formula & system & theory & remark & band composition (share of the assigned motion) [%] \\
\hline
α-quartz SiO2(0001) with 9.7 geminal silanols per nm² & band of the bend of OH bonded to Si (mixed with the antisymmetric Si-O stretch of OH bonded to Si; 6 modes per cell) at the reacting site before the step O-H* + HfCl4 → O-HfCl3* + HCl, 1.4 nm² cell & r²SCAN+rVV10 & - & 76 \\
hydroxylated α-Al2O3(0001) with a bridging OH density of 15.3 nm⁻² & band of the bend of OH bonded to two Al (the 3rd highest in wavenumber of 3 such; 2 modes per cell) at the reacting site after the step Ru(dmbd)(CO)3 → Ru(dmbd)(CO)2* + CO (dmbd = 2,3-dimethylbutadiene), 1.4 nm² cell & r²SCAN+rVV10 & the product may have lower forms; less sure, as it couples to atoms that were held & 77 \\
hydroxylated (001)-oriented monoclinic HfO2 surface with 7.6 × 10¹⁴ bridging OH/cm² & band of the antisymmetric Hf-O stretch of O bonded to two Hf and Mo (mixed with the skeletal bend at Mo bonded to Cl and five O; skeletal bend at Hf bonded to seven O; one mode per cell) at the reacting site before the step O-H* + O-MoO2Cl* → (O)2MoO2* + HCl (earlier: MoO2Cl2 binds at O-H and loses Cl as HCl), 1.1 nm² cell & r²SCAN+rVV10 & less sure, as it couples to atoms that were held & 23 \\
clean Si(001)-2×1 & band of the bend of SiH bonded to C and two Cl (2 modes per cell) at the reacting site after the step SiH2Cl2(g) → SiHCl2* + H* (at the two atoms of one dimer (bare Si and bare C)), 2.4 nm² cell & r²SCAN+rVV10 & the product may have lower forms & 79 \\
β-Si3N4(0001) (NH2: 6.0 nm⁻², NH: 6.0 nm⁻²) & band of the bend of CH bonded to two C and Hf (mixed with the C-C stretch of CH bonded to two C and Hf; the 2nd highest in wavenumber of 5 such; 3 modes per cell) at the reacting site after the step N-H* + Hf(MeCp)2Me(OMe) → N-Hf(MeCp)2(OMe)* + CH4, 1.5 nm² cell & r²SCAN+rVV10 & the product may have lower forms & 68 \\
bare Mo(110) & band of the bend of CH bonded to two C and two Mo (the 7th highest in wavenumber of 7 such; 3 modes per cell) at the reacting site before the step C5H5* + H* → CpH (earlier: CpH dissociates at a bond to H), 1.1 nm² cell & r²SCAN+rVV10 & - & 69 \\
Ru(0001), with a quarter layer of O in hcp hollows (2×2) & band of the torsion of CH3 bonded to N (4 modes per cell) at the reacting site after the step Ti(NMe2)4 → Ti(NMe2)3* + NMe2*, 1.0 nm² cell & r²SCAN+rVV10 & the product may have lower forms & 37 \\